When the reaction MoO2(acac)2(g) + 6 SiH(CH3)3(g) → Mo(s) + 6 Si(CH3)3(OH)(g) + 5/2 CHCCCH(g) + 9/2 H2(g) (acac: acetylacetonate) is calculated with ωB97M(2) with measured sublimation enthalpies (remark: the same calculation in ωB97M-V missed its lab check), the heat of reaction at 298 K (ΔH) is 4.80 eV.
We ran ωB97M(2) with measured sublimation enthalpies and rev-vdW-DF2's formation energy of the solid on the reaction RuF5(g) + 7 [Al(CH3)2Cl]2(g) → RuAl2(s) + 5 Al(CH3)2F(g) + 7 Al(CH3)Cl2(g) + 11 CH3(g) (remark: the same calculation in ωB97M-V missed its lab check) and found that its heat of reaction at 298 K (ΔH) is 14.95 eV.
When the reaction Ru(MeCp)2(g) + 32/3 H2(g) → Ru(s) + 19/6 C2H4(g) + 17/3 CH4(g) is calculated with ωB97M-V with measured sublimation enthalpies (remark: this method missed its lab check), the heat of reaction at 298 K (ΔH) is -4.85 eV.
We ran ωB97M-V with measured sublimation enthalpies and rev-vdW-DF2's formation energy of the solid on the reaction 1/2 [NiCl2]2(g) + 5/6 Si3H8(g) → NiSi2(s) + 1/2 SiCl4(g) + 10/3 H2(g) (remark: this method missed its lab check) and found that its heat of reaction at 298 K (ΔH) is -3.79 eV.